DFT results

## α-cristobalite SiO2(101) with 4.9 single silanols per nm², band of the rock of CH3 bonded to C (mixed with the rock of CH2 bonded to C and Ru; the higher in wavenumber of 2 such; one mode per cell) at the reacting site after the step O-H* + Ru(EtCp)(dmpd) → O-Ru(dmpd)* + EtCpH (dmpd = 2,4-dimethylpentadienyl), 1.6 nm² cell
PBEsol results
remark: not checked against measurements; the product may have lower forms
infrared intensity (per cell, field normal to the surface): 2.0 km/mol

## otherwise H-covered Ge(110), reaction CH3* + H* → CH4(g) (recombinative desorption) at two top atoms that face each other across a trough (Ge-CH3 and Sn-H), 1.36 nm² cell
HSE06-D3(BJ)//r2SCAN+rVV10 with a ωB97M-V cluster correction results
remark: r2SCAN+rVV10 missed its lab check on barriers
activation barrier (from the start of the path): 2.55 eV
reverse barrier (from the adsorbed products): 1.39 eV

## borosilicate glass with a 4:15 molar ratio of boron to silicon (model composition Si₃₀B₈O₇₂), reaction Si-O + H2 → Si-H + H-O of one molecule with one Si-O bond, at one 1.63 Å bond picked as typical, with the attacked Si bonded to 4 O, and the leaving O to 2 Si at an angle of 126° to the bond, with the molecule beside it, before it reacts
r2SCAN+rVV10 results
remark: the glass is a bond-switching model
Bader charge of the attacked Si: 3.26 e
Bader charge of the leaving O: -1.63 e
Bader charge of the molecule's attacking H: 0.00 e
Bader charge of the transferred H: 0.00 e

## free-standing ZrO₂ slab (parent phase: polar orthorhombic Pca21, orientation: (101), cation layers: 8), polar axis c, with 1 × (O added as a peroxide) on each face per 37 Å² cell
one-shot HSE06 on r2SCAN+rVV10 orbitals and geometries results
remark: not checked against measurements; it may have no barrier to the lower form; only metastable; the k-mesh can miss a band edge
ionisation energy (polarization's positive face): 4.80 eV
ionisation energy (polarization's negative face): 7.67 eV
electron affinity (polarization's positive face): 1.81 eV
electron affinity (polarization's negative face): 4.68 eV
theoretical band gap (counting any surface states): 2.99 eV

## the reaction Ta(N(CH3)2)5(NH)* → Ta(HN(CH3)2)(N(CH3)2)4N* on N-terminated ε-TaN(10-11)
optB88-vdW//rev-vdW-DF2 results
remark: the same calculation in rev-vdW-DF2 missed its lab check; only an estimate, as no saddle converged
activation barrier from the adsorbed reactant: 1.19 eV

## nickel disilicide (space group Fm3̄m), rhodium diffusion via vacancies, on Ni's site, paired with a vacancy of Ni, rich limits set by the pure elements or spontaneous vacancies, ignoring other compounds
r²SCAN results
remark: this method missed its lab check; an upper bound; diffusion in real samples may be far faster
activation energy of diffusion with equilibrium vacancies (Ni-rich): 5.98 eV
activation energy of diffusion with equilibrium vacancies (Si-rich): 5.64 eV

## Cu(dmap)2(ads) → Cu(CH₃N(CH₃)CH₂CH(CH₂)O)(dmap)(ads) + H(ads) on θ-CuAl₂(001) with Al termination and 2.7 CH₃CH(CH₂)CH₃/nm² preadsorbed, 1.83 nm² cell, dmap: 1-dimethylamino-2-propoxide
RPBE//rev-vdW-DF2 results
remark: the surface itself rearranges; the layer rearranges into a higher form than its reference, and a lower one may exist; the search may have missed a lower arrangement of the layer; any barrier to entering the layer is left out
energy of the transition state relative to the gas-phase reactant: 1.75 eV

## amorphous In-Zn-O with In:Zn = 1:1, O atom (bonded to 4 In; 2.80 Å from the defect) at an O vacancy holding two H (charge +2; as one H on metal and a hydroxyl; the missing O was bonded to 2 In and 2 Zn; nearest metals Zn at 1.9 Å, In at 2.1 Å, Zn at 2.6 Å, In at 3.0 Å and In at 3.6 Å)
LAK on r2SCAN geometries results
remark: such values missed their lab check; a learned potential made the glass
quadrupole coupling C_Q of ¹⁷O: 1.49 MHz

## amorphous In-Ga-Zn oxide (In:Ga:Zn = 2:1:2), O atom (bonded to 1 In and 3 Zn; 3.38 Å from the defect) at an O vacancy (charge +2; the missing O was bonded to 1 In, 1 Ga and 1 Zn; nearest metals Zn at 2.7 Å, Zn at 2.7 Å, Ga at 2.8 Å, In at 3.1 Å and Ga at 3.6 Å)
r²SCAN results
remark: not checked against measurements; a learned potential made the glass; includes a lasting rearrangement of the glass; without the cell's charged background, about 0.2 eV higher per unit of positive charge; with the core hole its sign may differ
initial-state O 1s binding-energy shift (relative to its element's mean in the defect-free film): 0.31 eV
initial-state O 1s binding-energy shift (relative to the same atom without the defect): 0.13 eV

## oxygen-vacancy–hydrogen complex near the interface of m-HfO₂(001) grown on a-SiO₂, 0.6 Å into the amorphous SiO2 from interface 1
HSE06 results
remark: one site in one model; its rebonding leaves an atom further out short of a bond; not checked against measurements
binding energy (positive if bound) relative to a free H atom (charge -1 before and after): 2.91 eV
binding energy (positive if bound) relative to a free H atom (Fermi level at the CBM of monoclinic HfO2): 2.91 eV

## wurtzite AlN (space group P63mc), Zn on Al's site next to a vacancy of N, charge +2, atom: N with 3 Al at 1.85 to 1.88 Å and 1 Zn at 1.93 Å, 1.9 Å from the defect
PBEsol ΔSCF on r2SCAN geometries results
remark: such values missed their lab check
core-level N 1s binding-energy shift (relative to the perfect crystal): 0.50 eV

## atomic N adsorbed on bare Ru(10-10), coverage 1.09 per nm²
r2SCAN+rVV10 results
net Bader charge on the adsorbate: -0.89 e
work function change on adsorption: 0.15 eV
magnitude of the adsorbate's Hirshfeld spin moment: 0.00 μB